| compound | symmetry | case | functional | remark | zero phonon line (electron capture at charge +2) [eV] | relaxation energy (electron capture at charge +2) [eV] | emission width at 300 K (electron capture at charge +2) [eV] |
|---|---|---|---|---|---|---|---|
| ordered AlSb<sub>0.75</sub>As<sub>0.25</sub> | P-43m | Ti<sub>i</sub>, atomically ordered alloy | r2SCAN+rVV10 with HSE06 band edges | a lower state may be missing | 1.05 | 0.10 | 0.17 |